Computed values

r2SCAN+rVV10 predicts that a SrNi4P2(100) slab in No. 65 (9.7 Å thick film) has a vacuum work function of 4.2 eV.